{"compound": "TiO₂ in the rutile structure", "system": "(100) film at 0% biaxial strain, space group P42/mnm, the ideal rutile cell's axes", "method": "DFT (LDA)", "remark": "the same calculation in PBEsol on the r2SCAN+rVV10 structure missed its lab check", "optical dielectric constant ε_opt (E ∥ a)": 7.44, "bb component of the electronic dielectric tensor": 7.44, "c-axis electronic dielectric constant": 8.87}
{"compound": "rock-salt MgO supercell with 2 of its 16 Mg atoms replaced by Be", "system": "(001) epilayer with -1% biaxial strain, single SQS realization, P1 symmetry, pseudocubic lattice constants a ≤ b", "method": "DFT-PBEsol", "remark": "the same calculation in PBEsol on the r2SCAN+rVV10 structure missed its lab check", "optical dielectric constant ε_opt (E ∥ a)": 3.18, "bb component of the electronic dielectric tensor": 3.20, "c-axis electronic dielectric constant": 3.21}
{"compound": "anatase TiO2 with 1 Zr for Ti in 8 formula units", "system": "(001) film at +2% biaxial strain, space group P2, the ideal anatase cell's axes a ≤ b", "method": "PBEsol on r²SCAN+rVV10 geometries", "remark": "this method missed its lab check", "optical dielectric constant ε_opt (E ∥ a)": 6.40, "bb component of the electronic dielectric tensor": 6.40, "c-axis electronic dielectric constant": 6.02}
{"compound": "La/Sc co-doped SrTiO₃ perovskite (4 La replacing Sr and 4 Sc replacing Ti per 8 f.u.)", "system": "P1, one SQS, σij = 0, pseudocubic frame with a ≤ b ≤ c", "method": "DFT-PBEsol", "remark": "the same calculation in PBEsol on the r2SCAN+rVV10 structure missed its lab check", "optical dielectric constant ε_opt (E ∥ a)": 5.36, "bb component of the electronic dielectric tensor": 5.37, "c-axis electronic dielectric constant": 5.44}
{"compound": "rutile TiO2 with 2 Ga for Ti and 1 O vacancy in 8 formula units", "system": "lowest arrangement found, (101) film clamped to the lattice of IrO2, space group P1, the ideal rutile cell's axes", "method": "DFT (LDA)", "remark": "the same calculation in PBEsol on the r2SCAN+rVV10 structure missed its lab check; for one orientation of the dopants", "optical dielectric constant ε_opt (E ∥ a)": 6.29, "bb component of the electronic dielectric tensor": 6.07, "c-axis electronic dielectric constant": 7.04}
{"compound": "perovskite compound NdAlO₃", "system": "fully relaxed, R-3c, pseudocubic setting, a ≤ b ≤ c", "method": "DFT (LDA)", "remark": "the same calculation in PBEsol on the r2SCAN+rVV10 structure missed its lab check; functionals give different space groups", "optical dielectric constant ε_opt (E ∥ a)": 4.57, "bb component of the electronic dielectric tensor": 4.57, "c-axis electronic dielectric constant": 4.57}
{"compound": "perovskite-phase SrHfO₃ with 1 aluminum and 1 tantalum co-substituted for hafnium in every 8 formula units", "system": "lowest-energy configuration found, zero stress, space group P-1, pseudocubic axes with a ≤ b ≤ c", "method": "PBEsol on r²SCAN+rVV10 geometries", "remark": "this method missed its lab check", "optical dielectric constant ε_opt (E ∥ a)": 4.46, "bb component of the electronic dielectric tensor": 4.46, "c-axis electronic dielectric constant": 4.47}
{"compound": "perovskite compound LaScO₃", "system": "+2% biaxial strain in the (110) film plane, Pnma symmetry, axes of the pseudocubic cell with a ≤ b", "method": "DFT-PBEsol", "remark": "the same calculation in PBEsol on the r2SCAN+rVV10 structure missed its lab check", "optical dielectric constant ε_opt (E ∥ a)": 5.12, "bb component of the electronic dielectric tensor": 5.12, "c-axis electronic dielectric constant": 4.95}
{"compound": "periodic stack of TiO₂ and ZrO₂ (100) layers sharing one rutile lattice", "system": "period of 1 + 3 cation planes, relaxed to zero stress, P2, referred to the parent rutile axes", "method": "DFT (LDA)", "remark": "the same calculation in PBEsol on the r2SCAN+rVV10 structure missed its lab check", "optical dielectric constant ε_opt (E ∥ a)": 5.33, "bb component of the electronic dielectric tensor": 5.35, "c-axis electronic dielectric constant": 5.74}
{"compound": "Al-doped rutile TiO₂ with 2 Al replacing Ti and 1 O vacancy per 8 formula units", "system": "lowest-energy arrangement considered, +1% biaxial epitaxial strain, (110) film, space group Cm, No. 8, ideal rutile axes ordered a ≤ b", "method": "DFT-PBEsol", "remark": "the same calculation in PBEsol on the r2SCAN+rVV10 structure missed its lab check", "optical dielectric constant ε_opt (E ∥ a)": 5.57, "bb component of the electronic dielectric tensor": 5.57, "c-axis electronic dielectric constant": 6.50}
{"compound": "rutile-phase TiO₂ with 5 substitutional Sn on the Ti sublattice per 8-formula-unit supercell", "system": "single SQS, zero stress, space group Imm2, ideal rutile axes with a ≤ b", "method": "PBEsol on r²SCAN+rVV10 geometries", "remark": "this method missed its lab check", "optical dielectric constant ε_opt (E ∥ a)": 5.19, "bb component of the electronic dielectric tensor": 5.19, "c-axis electronic dielectric constant": 6.00}
{"compound": "Sr₃Ti₂O₇ (Ruddlesden-Popper)", "system": "I4/mmm phase under 0% (001) epitaxial strain, Ruddlesden-Popper aristotype axes chosen so that a ≤ b", "method": "DFT-PBEsol", "remark": "the same calculation in PBEsol on the r2SCAN+rVV10 structure missed its lab check", "optical dielectric constant ε_opt (E ∥ a)": 5.53, "bb component of the electronic dielectric tensor": 5.53, "c-axis electronic dielectric constant": 5.26}
{"compound": "rock-salt MgO supercell with 2 of its 16 Mg atoms replaced by Be", "system": "one quasi-random cell, (001) film clamped to the lattice of NbN, space group P1, pseudocubic axes a ≤ b", "method": "DFT (LDA)", "remark": "the same calculation in PBEsol on the r2SCAN+rVV10 structure missed its lab check", "optical dielectric constant ε_opt (E ∥ a)": 3.22, "bb component of the electronic dielectric tensor": 3.22, "c-axis electronic dielectric constant": 3.10}
{"compound": "rutile TiO2", "system": "(100) film strained 25% of the way to the lattice of RuO2, space group Pnnm, the ideal rutile cell's axes", "method": "PBEsol on r²SCAN+rVV10 geometries", "remark": "this method missed its lab check; its symmetry isn't settled", "optical dielectric constant ε_opt (E ∥ a)": 7.54, "bb component of the electronic dielectric tensor": 7.52, "c-axis electronic dielectric constant": 8.88}
{"compound": "B1 MgO", "system": "(111) film, +2% epitaxial strain, R-3m structure, pseudocubic cell with a ≤ b ≤ c", "method": "DFT (LDA)", "remark": "the same calculation in PBEsol on the r2SCAN+rVV10 structure missed its lab check", "optical dielectric constant ε_opt (E ∥ a)": 3.15, "bb component of the electronic dielectric tensor": 3.15, "c-axis electronic dielectric constant": 3.15}
{"compound": "perovskite-type SrTiO₃/LaAlO₃ superlattice with (111) interfaces", "system": "2 and 2 cation planes in turn, stress-free, space group R3, pseudocubic axes a ≤ b ≤ c", "method": "PBEsol on r²SCAN+rVV10 geometries", "remark": "this method missed its lab check; functionals give different space groups", "optical dielectric constant ε_opt (E ∥ a)": 5.31, "bb component of the electronic dielectric tensor": 5.31, "c-axis electronic dielectric constant": 5.31}
{"compound": "periodic stack of TiO₂ and SiO₂ (100) layers sharing one rutile lattice", "system": "alternating 7 and 1 cation planes, zero stress, space group P2/m, ideal rutile axes", "method": "DFT (LDA)", "remark": "the same calculation in PBEsol on the r2SCAN+rVV10 structure missed its lab check", "optical dielectric constant ε_opt (E ∥ a)": 6.74, "bb component of the electronic dielectric tensor": 6.76, "c-axis electronic dielectric constant": 8.32}
{"compound": "rutile TiO2 with 1 Mg for Ti and 1 O vacancy in 8 formula units", "system": "lowest arrangement found, (101) film clamped to the lattice of IrO2, space group P1, the ideal rutile cell's axes", "method": "DFT (LDA)", "remark": "the same calculation in PBEsol on the r2SCAN+rVV10 structure missed its lab check; for one orientation of the dopants", "optical dielectric constant ε_opt (E ∥ a)": 6.28, "bb component of the electronic dielectric tensor": 6.08, "c-axis electronic dielectric constant": 6.93}
{"compound": "Al-doped rutile TiO₂ with 2 Al replacing Ti and 1 O vacancy per 12 formula units", "system": "one special quasirandom structure, relaxed to zero stress, P1, a ≤ b in the ideal rutile setting", "method": "DFT (LDA)", "remark": "the same calculation in PBEsol on the r2SCAN+rVV10 structure missed its lab check", "optical dielectric constant ε_opt (E ∥ a)": 6.46, "bb component of the electronic dielectric tensor": 6.42, "c-axis electronic dielectric constant": 7.31}
{"compound": "8-formula-unit anatase TiO₂ cell containing 1 Lu_Ti and 1 F_O", "system": "lowest arrangement found, stress-free, space group Cmm2, the ideal anatase cell's axes a ≤ b", "method": "DFT-PBEsol", "remark": "the same calculation in PBEsol on the r2SCAN+rVV10 structure missed its lab check", "optical dielectric constant ε_opt (E ∥ a)": 5.79, "bb component of the electronic dielectric tensor": 6.22, "c-axis electronic dielectric constant": 5.65}
{"compound": "rutile TiO2 with 1 Mg for Ti and 1 O vacancy in 8 formula units", "system": "lowest arrangement found, (110) film at +2% biaxial strain, space group P1, the ideal rutile cell's axes a ≤ b", "method": "PBEsol on r²SCAN+rVV10 geometries", "remark": "this method missed its lab check; for one orientation of the dopants", "optical dielectric constant ε_opt (E ∥ a)": 5.80, "bb component of the electronic dielectric tensor": 5.99, "c-axis electronic dielectric constant": 6.70}
{"compound": "rock-salt MgO supercell with 4 of its 16 Mg atoms replaced by Be", "system": "(001) epilayer with -2% biaxial strain, single SQS realization, P1 symmetry, pseudocubic lattice constants a ≤ b", "method": "PBEsol on r²SCAN+rVV10 geometries", "remark": "this method missed its lab check", "optical dielectric constant ε_opt (E ∥ a)": 3.15, "bb component of the electronic dielectric tensor": 3.16, "c-axis electronic dielectric constant": 3.19}
{"compound": "rutile-phase TiO₂ with 1 substitutional Sn on the Ti sublattice per 16-formula-unit supercell", "system": "stress-free, space group Cm, the ideal rutile cell's axes a ≤ b", "method": "DFT-PBEsol", "remark": "the same calculation in PBEsol on the r2SCAN+rVV10 structure missed its lab check", "optical dielectric constant ε_opt (E ∥ a)": 7.00, "bb component of the electronic dielectric tensor": 6.99, "c-axis electronic dielectric constant": 8.40}
{"compound": "anatase TiO₂ with 1 Ti replaced by Mg plus 1 Mg interstitial per 8 f.u.", "system": "energetically preferred among sampled configurations, mechanically free, P1 structure, axes a ≤ b of the anatase parent cell", "method": "PBEsol on r²SCAN+rVV10 geometries", "remark": "this method missed its lab check", "optical dielectric constant ε_opt (E ∥ a)": 6.09, "bb component of the electronic dielectric tensor": 5.79, "c-axis electronic dielectric constant": 5.53}
{"compound": "TiO₂ in the anatase structure with Ti-site substitution of 1 Sn per 8 f.u.", "system": "(101) film at +2% biaxial strain, space group Cm, the ideal anatase cell's axes", "method": "DFT-PBEsol", "remark": "the same calculation in PBEsol on the r2SCAN+rVV10 structure missed its lab check", "optical dielectric constant ε_opt (E ∥ a)": 6.53, "bb component of the electronic dielectric tensor": 6.23, "c-axis electronic dielectric constant": 5.96}
{"compound": "perovskite GdScO3", "system": "(001) film at 0% biaxial strain, space group Pnma, pseudocubic axes a ≤ b", "method": "PBEsol on r²SCAN+rVV10 geometries", "remark": "this method missed its lab check; functionals give different space groups", "optical dielectric constant ε_opt (E ∥ a)": 4.93, "bb component of the electronic dielectric tensor": 4.67, "c-axis electronic dielectric constant": 4.93}
{"compound": "rutile TiO2", "system": "(111) film strained 25% of the way to the lattice of WO2, space group C2/c, the ideal rutile cell's axes a ≤ b", "method": "r²SCAN+rVV10", "remark": "not checked against measurements; from finite fields, so perhaps 2-3% low", "optical dielectric constant ε_opt (E ∥ a)": 6.14, "bb component of the electronic dielectric tensor": 6.14, "c-axis electronic dielectric constant": 7.54}
{"compound": "periodic stack of TiO₂ and GeO₂ (001) layers sharing one rutile lattice", "system": "layers alternately 5 and 1 cation planes thick, unstressed C2/m cell, parent rutile coordinate system with a ≤ b", "method": "PBEsol on r²SCAN+rVV10 geometries", "remark": "this method missed its lab check", "optical dielectric constant ε_opt (E ∥ a)": 6.73, "bb component of the electronic dielectric tensor": 6.73, "c-axis electronic dielectric constant": 8.00}
{"compound": "Ga-doped rutile TiO₂ with 1 Ga replacing Ti and 1 interstitial Li per 8 formula units", "system": "most stable configuration found, fully relaxed, P-1 symmetry, ideal rutile axes, a ≤ b", "method": "PBEsol on r²SCAN+rVV10 geometries", "remark": "this method missed its lab check", "optical dielectric constant ε_opt (E ∥ a)": 6.39, "bb component of the electronic dielectric tensor": 6.66, "c-axis electronic dielectric constant": 7.75}
{"compound": "Ba-site-substituted BaZrO₃ in the perovskite structure (2 Ca per 8 f.u.)", "system": "one SQS realization, cell and positions fully optimized at 0 GPa, Pmm2, axes apc ≤ bpc ≤ cpc", "method": "PBEsol on r²SCAN+rVV10 geometries", "remark": "this method missed its lab check", "optical dielectric constant ε_opt (E ∥ a)": 4.88, "bb component of the electronic dielectric tensor": 4.87, "c-axis electronic dielectric constant": 4.92}
{"compound": "(Y, Li) co-doped anatase TiO₂ (1 Y_Ti + 1 Li_i in 8 f.u.)", "system": "energetically preferred among sampled configurations, mechanically free, P1 structure, axes a ≤ b of the anatase parent cell", "method": "DFT-PBEsol", "remark": "the same calculation in PBEsol on the r2SCAN+rVV10 structure missed its lab check; functionals give different space groups", "optical dielectric constant ε_opt (E ∥ a)": 6.04, "bb component of the electronic dielectric tensor": 5.96, "c-axis electronic dielectric constant": 5.50}
{"compound": "Al-doped rutile TiO₂ with 2 Al replacing Ti and 1 O vacancy per 16 formula units", "system": "lowest arrangement found, (001) film at 0% biaxial strain, space group Fmm2, the ideal rutile cell's axes a ≤ b", "method": "PBEsol on r²SCAN+rVV10 geometries", "remark": "this method missed its lab check", "optical dielectric constant ε_opt (E ∥ a)": 6.22, "bb component of the electronic dielectric tensor": 6.22, "c-axis electronic dielectric constant": 7.68}